aminated m-HfO$_2$(001) with 3.8 bridging NH$_2$/nm² and 3.8 bridging OH/nm², F atom (in ClF, which has no bond to the surface; bonded to Cl) of reacted ClF3 (split into ClF (with no bond to the surface) and 2 × F (on Hf)), at a coverage of 0.95/nm² / r2SCAN+rVV10 (remark: the surface is metastable, as it has a lower form; other products may be lower) / F–Cl bond length 1.65 Å / vertical offset Δz from the highest non-H atom of the pre-adsorption surface 1.3 Å